DFT results

crystal; symmetry; theory; E_form [eV atom⁻¹]; lab value
CrTa2Te2Se4; Pc; r2SCAN+rVV10; -0.70; -
Hf2VNi; P4/mmm; DFT (r2SCAN); -0.21; -
LiCaAl3N4; I41/a; DFT (r2SCAN); -1.39; -
Ba3Au8Zn3; C2/m; DFT (r2SCAN); -0.58; -
TiAl3-type TaNi3; -; DFT (r2SCAN); -0.34; -
Cs3Nd2ErS6; C2/m; r2SCAN+rVV10; -2.14; -
Y2Ga2Al; P4/mbm; DFT (r2SCAN); -0.71; -
CrBrCl; Cm; r2SCAN+U+rVV10; -1.15; -
MgIrPdGa; Pmmm; DFT (r2SCAN); -0.62; -
CaFe12B6; R-3m; DFT (r2SCAN); -0.14; -
CaMgZnF6; P-31c; DFT (r2SCAN); -3.54; -
Dy2Ni3B6; Cmmm; DFT (r2SCAN); -0.63; -
Sc2Ag3Ga2; Cmmm; DFT (r2SCAN); -0.35; -
Sr3CaZn4; P4/mmm; DFT (r2SCAN); -0.17; -
KAg2Be2F7; R32; DFT (r2SCAN); -2.62; -
CuIn5Te8; C2; r2SCAN+rVV10; -0.40; -
Zn3GaAl; P63mc; DFT (r2SCAN); 0.06; -
W2CoNi6; C2/m; DFT (r2SCAN); 0.04; -
ZrAu4In; Cmmm; DFT (r2SCAN); -0.45; -
moganite-type AlPO4; P2/c; DFT (r2SCAN); -2.86; AlPO4 (phase not stated): formation enthalpy = -1733.8 kJ/mol (single crystal, 298 K)
Nb5Mo5Si6; Cm; DFT (r2SCAN); -0.52; -
EuPtH6; R-3m; DFT (r2SCAN); -0.49; -
Y2NpPuO8; Pmmm; DFT (r2SCAN); -3.55; -
La3Mg2Zn9; Immm; DFT (r2SCAN); -0.34; -